V_O near the amorphous-Al2O3/ZnO(11-20) interface, 3.9 Å inside the ZnO layer from interface no. 2, 4-fold Zn coordination by HISS (remark: one site in one model; a metastable level in HSE06; the same calculation in HSE06 missed its lab check) -> thermodynamic charge transition level ε(+2/+1) referenced to the ZnO valence band maximum 2.55 eV, thermodynamic charge transition level ε(+1/0) referenced to the ZnO valence band maximum 2.06 eV